According to r²SCAN, a Zn atom (bonded to 4 O; 2.97 Å from the defect) at interstitial H (charge -1; as a hydroxyl; nearest metals Ga at 2.4 Å, Ga at 2.6 Å, Zn at 2.9 Å, In at 2.9 Å and Zn at 3.0 Å) in amorphous InGaZnO4 (remark: not checked against measurements; a learned potential made the glass; it may ionize in a larger cell; metals trap two of the electrons, and in HSE06 such forms are almost never as stable as charge +1; includes a lasting rearrangement of the glass; without the cell's charged background, about 0.2 eV higher per unit of positive charge; with the core hole its sign may differ) has an initial-state chemical shift of the Zn 1s binding energy from its mean in the defect-free film of -0.06 eV and an initial-state Zn 1s core-level binding energy shift relative to the same atom in the defect-free structure of -0.11 eV.